Li, (0001)-cut slab, approximately 15 Å thick
functional: GGA-PBEsol
lattice constant a: 3.057 Å
mean distance to the nearest neighbour: 3.002 Å
height between the outermost atoms: 12.26 Å